First-principles data

CsRbGeF6 in F-43m, cubic by PBE+D3(BJ) => shear modulus (Hill average) 6.91 GPa, Young's modulus (Hill average) 18.33 GPa, highest zone-centre vibration of the computed cell 544.1 cm⁻¹, energy of mixing from Rb2GeF6 and Cs2GeF6 in the Fm-3m structure 5.077 meV/atom, Poisson's ratio (Hill average) 0.327, longitudinal speed of sound in a polycrystal 2.652 km/s
ZrO2 (zirconium oxide), (010)-oriented film, thickness ≈ 10 Å, S substituted for the outermost O by DFT (PBE) => computed band gap 2.2 eV
SnSSe in P3m1, trigonal by DFT-LDA => computed smallest direct gap 0.943 eV
ordered Zr0.5Ti0.5N(010) slab in Pmmn, orthorhombic, t_film = 8.9 Å by DFT (PBE) => work function 2.4 eV
GeBiSbSe4, neutral Bi-on-Sb antisite in a sheet, 28-atom cell by r2SCAN meta-GGA (remark: doubtful) => electron affinity 4.7 eV
ordered Hf0.5Zr0.5O2 in Pban, orthorhombic, Bi on the Zr site (BiZr), substituted fraction x = 1/4 by DFT (PBEsol) => net spin moment of the cell 1 μB, largest spin moment on one atom 0.153 μB
RbKSe3 in P1, As substituting for Se (site 2 of 4), 1 in 18 by DFT (PBEsol) (remark: doubtful) => net spin moment of the cell 0.001 μB, largest spin moment on one atom 0.000 μB
LiCNS in P63mc, hexagonal by DFT (PBEsol) => lattice constant a 4.167 Å, lattice constant c 10.81 Å
312 MAX phase Ti3C2Ge, In on the Ge site (InGe), substituted fraction x = 1/8 by DFT (PBEsol) => density of states within about 0.4 eV of the Fermi level 0.297 states/eV per atom
HfCoNiSi2 in I-4m2, (100) surface, 3.7 Å film by PET-OMat-S (machine-learned potential) => surface energy 2.1 J/m²
NbWSe4 (niobium tungsten selenide) in Pmn21, orthorhombic by DFT-LDA => density of states within about 0.4 eV of the Fermi level 0.410 states/eV per atom
GaAl2Sb3 in P3m1, (11-20) surface, 6.5 Å film by HSE06 hybrid DFT => computed smallest direct gap 0.782 eV